First-principles data

- (100) orthorhombic In₅P₂Sb₃ surface (Imm2, #44), 6.6 Å thick film: HSE03 ionisation energy 5.13 eV
- (010) monoclinic In₃AlGa₂P₃As₃ surface (Cm, #8), 18.3 Å thick film: GGA-PBE ionisation energy 4.83 eV